Simulation summary

crystal	symmetry	system	functional	remark	result
(010) TiZrTe3 surface	P2_1/m	7.6 Å film	PET-OMAD-S (machine-learned potential)	-	surface energy σ 0.78 J/m2
BiPd9Hf2	P4/mmm	neutral point defect V_Pd (site 4 of 4), 24-atom cell	PBEsol	-	electronic density of states near the Fermi level (within about 0.4 eV) 0.338 states/eV per atom
Y3LaTe4	Cmmm	neutral point defect V_Te (next to 1 La and 5 Y), 48-atom cell, from the pure elements	HSE06	doubtful: it includes the strain energy of another functional's geometry	defect formation energy 3.41 eV
GaCuSi2O6	R3	-	MACE-MPA-0 (machine-learned potential)	-	E_form -2.08 eV per atom
(010) double perovskite ScSr2SbO6 surface	P2_1/c	5.7 Å film	WC	-	valence band maximum below the vacuum level 4.67 eV
(101) Ir2RuW3 surface	P4/mmm	5.4 Å film	r2SCAN+SOC	-	electronic density of states near the Fermi level (within about 0.2 eV) 0.788 states/eV per atom
Ni6Fe5Mn	C2/m	-	MEAM (force field)	-	Hill shear modulus 54.21 GPa; E_VRH 147.5 GPa; isotropic Poisson ratio (VRH) 0.361; vL (polycrystal) 5.499 km s⁻¹; polycrystalline shear wave velocity 2.566 km s⁻¹; θD from the mean sound velocity 380.7 K
CaPdNiP2	I-4m2	(100) surface, 6.0 Å film	HISS	-	electronic density of states near the Fermi level (within about 0.2 eV) 0.266 states/eV per atom
(101) AlFe5Si4 surface	P4/mmm	10.8 Å film	r²SCAN	doubtful: it includes the strain energy of another functional's geometry	surface energy σ 2.72 J/m2
(11-20) PtKO6I surface	P312	10.4 Å film	HSE06	-	valence band maximum below the vacuum level 7.23 eV
MoW2Se2Te4	P3m1	neutral point defect V_Mo, 36-atom cell	DSH	doubtful	calculated energy separation between the highest filled and lowest empty states 0.159 eV
Cs3F2Cl	P-3m1	-	r²SCAN	-	V/N 31.5 Å^3/atom
Ho2SbO2	I4/mmm	-	PBEsol	-	V/N 19.0 Å^3/atom
Ga4PtRu2	I4/mmm	point defect Ni_Pt, 1 in 4	MACE-MPA-0 (machine-learned potential)	-	substitutional energy 0.36 eV
GaIn3PAs3	P1	-	HSE06	-	calculated largest gap near EF 0.613 eV; calculated energy separation between the highest filled and lowest empty states 0.613 eV
GaIn5N6	R3	point defect O_N (site 4 of 4), 1 in 12	r²SCAN	-	lattice constant a 6.055 Å; lattice constant c 17.02 Å; average distance from the dopant site to its 4 nearest neighbors 2.191 Å; volumetric strain based on volume per atom 1.038 %
(10-10) PdCoSb2 surface	P-3m1	6.8 Å film	r2SCAN+rVV10	-	vacuum work function 4.71 eV
(110) Nb5Ta2 surface	I4/mmm	4.6 Å film	PBEsol	-	electronic density of states near the Fermi level (within about 0.2 eV) 1.411 states/eV per atom
(100) AlZn2SrSi surface	I4mm	10.6 Å film	r²SCAN	-	surface energy σ 0.96 J/m2
Ga2Sn2Bi	P4/mbm	(100) surface, 8.5 Å film	PBEsol	doubtful	electronic density of states near the Fermi level (within about 0.2 eV) 0.417 states/eV per atom
Sn2AuSb	R-3m	neutral point defect H_i, 28-atom cell	r2SCAN+SOC	-	electronic density of states near the Fermi level (within about 0.4 eV) 0.398 states/eV per atom
Si4C	I41/amd	-	GFN1-xTB (tight binding)	-	electronic density of states near the Fermi level (within about 0.4 eV) 0.127 states/eV per atom
AlAg	R-3m	point defect Ga_Al (next to 3 Ag and 9 Al), 1 in 16	PBEsol	-	substitutional energy 0.06 eV
(10-10) InAgSr surface	P-62m	13.5 Å film	PBEsol	-	surface energy σ 0.76 J/m2
CoPd3Ni4	I4/mmm	(100) surface, 5.5 Å film	PBEsol	-	calculated band gap Eg 0.00 eV
Ti2Bi	I4/mmm	(100) surface, 8.1 Å film	r2SCAN+SOC	-	electronic density of states near the Fermi level (within about 0.2 eV) 1.446 states/eV per atom
CaRbBrI2	P2_1/m	-	HSE06	-	lattice constant a 9.517 Å; b-axis lattice constant 4.710 Å; lattice constant c 9.877 Å
(101) Cu2La2CaO6 surface	I4/mmm	11.1 Å film	MACE-MPA-0 (machine-learned potential)	-	surface energy σ 0.73 J/m2
V2NiSe6	C2/m	point defect As_Se (site 2 of 3), 1 in 18	HSE06+D3(BJ)	-	substitutional energy 1.22 eV
La2IrPd	Fm-3m	-	LDA	-	electronic density of states near the Fermi level (within about 0.4 eV) 0.610 states/eV per atom
Bi5Sn2Sr4	P-1	-	r2SCAN+SOC	-	electronic density of states near the Fermi level (within about 0.4 eV) 0.426 states/eV per atom
CuAu2Ta	P4mm	-	EAM (force field)	-	elastic stiffness constant C11 231.0 GPa; elastic stiffness constant C12 82.43 GPa; elastic stiffness constant C13 143.8 GPa; elastic stiffness constant C33 182.1 GPa; elastic stiffness constant C44 51.39 GPa